First-principles data

- clean Si(100)-p(2×2) (buckled dimers) + 3.4 HBr/nm², recoil ejection of Br from the surface, topmost Br, bonded to 1 surface Si atom, initial velocity along the outward normal, 1.18 nm² supercell, T = 0 K: r2SCAN meta-GGA pre-recoil Br–Si bond distance between the kicked species and the surface 2.24 Å, q_Bader of the kicked Br (before the kick) -0.67 e